According to rev-vdW-DF2//r²SCAN+rVV10, the reaction [CHO2]* + Ru(EtCp)2 → EtCp* + [CHO2]Ru(EtCp) (Ru(EtCp)2 = bis(ethylcyclopentadienyl)ruthenium) at a full inhibitor layer of HCOOH (bound by HCOOH + OH* → CHO2* + H2O; 1.4 per nm²), less one molecule per cell, on methyl-functionalized amorphous SiO₂ (model of SiOCH) with 2.8 Si-CH₃/nm² and 1.4 OH/nm² (lateral cell area: 1.45 nm²) (remark: not checked against measurements; from a constrained structure, not a true saddle; one patch of a glass that a learned potential made; the slab may have a lower form) has a transition-state level, with the zero of energy at the separated reactants of 2.80 eV and an activation energy from the adsorbed state of 3.39 eV.